Compound	Symmetry	System	Method	Result
Ge7 Sn1	P-43m	at T = 300 K	r²SCAN	phonon frequency at which cumulative κ_lat reaches 50% of the total 46 cm^-1; phonon frequency at which cumulative κ_lat reaches 90% of the total 120 cm^-1
Ge2 N2 O1	Cmc2_1	at T = 300 K	r²SCAN	lattice thermal conductivity 43 W/(m K); κ_L (isotopically pure) 45 W/(m K); lattice thermal conductivity at a crystallite size of 100 nm 16 W/(m K); thermal diffusivity of the lattice 21 mm²/s; volumetric heat capacity at constant volume 2.01 MJ/(m³ K); C_v-weighted anharmonic phonon linewidth as % of frequency 0.63
LiSrAlF6 (LiSAF)	-	-	r²SCAN	centroid of the Li-projected phonon DOS 370 cm^-1; centroid of the Sr-projected phonon DOS 137 cm^-1; centroid of the Al-projected phonon DOS 463 cm^-1; centroid of the F-projected phonon DOS 306 cm^-1
Ag2 F6 Mn1	P-3	-	r2SCAN+U	energy above hull (E_hull) 0.0 meV atom⁻¹; ρ 5.44 g/cc
F7 P1 Sr1	P-1	electrons in the conduction band	HSE06 + spin-orbit coupling	thermopower at 600 K for a doping level of 1e+18 cm⁻³ -517 uV/K; thermopower at 600 K for a doping level of 1e+19 cm⁻³ -320 uV/K; thermopower at 600 K for a doping level of 1e+20 cm⁻³ -141 uV/K
H6 K2 N3 Na1	P4_2/m	-	r²SCAN	F_vib(50 K) 165 meV atom⁻¹; F_vib(100 K) 162 meV atom⁻¹; F_vib(200 K) 152 meV atom⁻¹; F_vib(298 K) 134 meV atom⁻¹; F_vib(600 K) 49 meV atom⁻¹; F_vib(1000 K) -108 meV atom⁻¹
Al1 La3 Mg1 O8 Sr1	Amm2	-	r²SCAN	powder d_eff 1.60 pm/V; maximum SHG coefficient d for parallel pump and harmonic polarizations 2.13 pm/V; Miller's rule coefficient Δ 0.047 pm/V
Ba1 Sn3	P6_3/mmc	-	r²SCAN	(1/ρ)(dρ/dT) at 300 K 0.34 % per K; specific electrical resistance at 77 K 9.7 μΩ·cm; resistivity of a 8 nm nanowire along the most favorable of the three axes at 300 K 21 μΩ·cm; current-weighted electron mean free path at 300 K 4.9 nm; Drude relaxation time at 300 K 4.2 fs; Wiedemann–Franz electronic thermal conductivity at 300 K 17 W/(m K)